Computed values

Task: estimate the rev-vdW-DF2 result for CF3C(O)CO(ads) → CC(CF3)O(ads) + O(ads) on the Ir(100) surface.
Answer: stretched O-C bond length in the TS geometry (bond breaking) 1.99 Å, modulus of the imaginary harmonic frequency of the transition structure on a rigid slab 355 cm^-1, q_ads(TS), net Bader charge -1.29 e and zero-point vibrational energy correction to the forward reaction barrier -0.06 eV

Q: What does rev-vdW-DF2 give for the surface reaction HCOOH_ads → CHOH_ads + O_ads on Mo(110) with 1.7 × 10¹⁴ cm⁻² of preadsorbed C6H6 (1.75 nm² of surface per periodic cell) (remark: the barrier may be too high, as the path starts above the reactants' lowest state)?
A: The stretched O-C bond length in the TS geometry (bond breaking) is 1.76 Å, the modulus of the imaginary harmonic frequency of the transition structure on a rigid slab is 285 cm^-1, the q_ads(TS), net Bader charge is -1.09 e and the zero-point vibrational energy correction to the forward reaction barrier is -0.05 eV.